First-principles data

Compound	Space group	Case	Method	Remark	Result	experiment
ScPb$_2$TaO$_6$	Amm2	-	SevenNet-l3i5 (machine-learned potential)	-	shear modulus (Hill average) 41.33 GPa; Young's modulus (Hill average) 109.0 GPa; Poisson's ratio (Hill average) 0.319; longitudinal speed of sound in a polycrystal 4.252 km/s; transverse speed of sound in a polycrystal 2.193 km/s; elastic Debye temperature 301.7 K	-
HfTi$_4$Cr$_2$N$_7$	R3m	-	MACE-MPA-0 (machine-learned potential)	-	shear modulus (Hill average) 122.0 GPa; Young's modulus (Hill average) 310.9 GPa; elastic constant C11 398.1 GPa; elastic constant C12 143.3 GPa; elastic constant C13 158.7 GPa; elastic constant C33 351.7 GPa	-
NbHfSr2O6	P4/mmm, #123	-	SevenNet-0 (machine-learned potential)	-	shear modulus (Hill average) 69.50 GPa; Young's modulus (Hill average) 182.1 GPa; elastic constant C11 249.0 GPa; elastic constant C12 143.3 GPa; elastic constant C13 88.31 GPa; elastic constant C33 302.2 GPa	-
W$_5$Ta	Cmmm	-	EAM (force field)	-	shear modulus (Hill average) 137.5 GPa; Young's modulus (Hill average) 355.8 GPa; Poisson's ratio (Hill average) 0.293; longitudinal speed of sound in a polycrystal 4.995 km/s; transverse speed of sound in a polycrystal 2.700 km/s; elastic Debye temperature 355.0 K	-
AgNi$_2$Sn	Pmm2	-	MACE-MPA-0 (machine-learned potential)	-	shear modulus (Hill average) 32.72 GPa; Young's modulus (Hill average) 89.87 GPa	-
CoPt2Ni2Si4	P3m1	-	SevenNet-0 (machine-learned potential)	-	shear modulus (Hill average) 21.54 GPa; Young's modulus (Hill average) 62.18 GPa; elastic constant C11 273.0 GPa; elastic constant C12 184.1 GPa; elastic constant C13 129.8 GPa; elastic constant C33 238.0 GPa	-
Nb$_3$CB$_2$	Amm2	-	PET-OMAD-S (machine-learned potential)	-	shear modulus (Hill average) 123.0 GPa; Young's modulus (Hill average) 312.3 GPa; Poisson's ratio (Hill average) 0.269; longitudinal speed of sound in a polycrystal 7.324 km/s; transverse speed of sound in a polycrystal 4.117 km/s; elastic Debye temperature 597.2 K	-
thallium lead iodide	Pm$\bar{3}$m	in the CsPbI$_3$ lattice	revPBE	-	shear modulus (Hill average) 4.67 GPa; Young's modulus (Hill average) 12.31 GPa; elastic constant C11 26.20 GPa; elastic constant C12 3.72 GPa; elastic constant C44 2.35 GPa	-
InN	F-43m	at 3 GPa	GFN1-xTB (tight binding)	-	shear modulus (Hill average) 31.47 GPa; Young's modulus (Hill average) 84.65 GPa; enthalpy relative to the wurtzite structure -9.51 meV/atom	-
cubic ZrO2	Fm-3m	-	DFT (r2SCAN)	-	shear modulus (Hill average) 115.7 GPa; Young's modulus (Hill average) 301.9 GPa; elastic constant C11 563.6 GPa; elastic constant C12 104.1 GPa; elastic constant C44 70.35 GPa	Young's modulus 200 GPa (cubic, ceramic, 293 K), C11 410 GPa (cubic, single crystal), C12 110 GPa (cubic, single crystal), C44 60 GPa (cubic, single crystal); ZrO2 (baddeleyite, P21/c): shear modulus 97 GPa
zinc-blende cadmium sulfide	F$\bar{4}$3m	-	LAK	-	shear modulus (Hill average) 14.18 GPa; Young's modulus (Hill average) 39.34 GPa; elastic constant C11 68.56 GPa; elastic constant C12 52.87 GPa; elastic constant C44 21.07 GPa	CdS (P63mc): Young's modulus 42 GPa; CdS (hexagonal, P63mc): shear modulus 15 GPa (polycrystal, 293 K)
CrMoN2	P-3m1	P-3m1 order with 62% unlike pairs	MACE-MPA-0 (machine-learned potential)	-	shear modulus (Hill average) 175.6 GPa; Young's modulus (Hill average) 455.7 GPa; highest zone-centre vibration of the computed cell 649.7 cm⁻¹; Poisson's ratio (Hill average) 0.298; longitudinal speed of sound in a polycrystal 8.771 km/s; transverse speed of sound in a polycrystal 4.706 km/s	-
TiWAl$_6$	C2/m	-	EAM (force field)	doubtful: it relaxed to a cell whose proportions differ from the given one's by over 8%	shear modulus (Hill average) 25.55 GPa; Young's modulus (Hill average) 69.38 GPa; Poisson's ratio (Hill average) 0.358; longitudinal speed of sound in a polycrystal 4.873 km/s; transverse speed of sound in a polycrystal 2.294 km/s; elastic Debye temperature 300.0 K	-
K$_5$PS$_4$Cl$_2$	Amm2	-	PET-MAD-S 1.6 (machine-learned potential)	-	shear modulus (Hill average) 6.44 GPa; Young's modulus (Hill average) 17.01 GPa; Poisson's ratio (Hill average) 0.321; longitudinal speed of sound in a polycrystal 3.555 km/s; transverse speed of sound in a polycrystal 1.826 km/s; elastic Debye temperature 194.9 K	-
ZnHfF6	Fm-3m	-	SevenNet-l3i5 (machine-learned potential)	-	shear modulus (Hill average) 29.88 GPa; Young's modulus (Hill average) 80.45 GPa; elastic constant C11 170.8 GPa; elastic constant C12 45.27 GPa; elastic constant C44 17.26 GPa; Poisson's ratio (Hill average) 0.346	-
WTiO$_4$	Cmmm	-	PET-MAD-S 1.6 (machine-learned potential)	-	shear modulus (Hill average) 89.16 GPa; Young's modulus (Hill average) 238.1 GPa; Poisson's ratio (Hill average) 0.335; longitudinal speed of sound in a polycrystal 6.888 km/s; transverse speed of sound in a polycrystal 3.428 km/s; elastic Debye temperature 518.3 K	-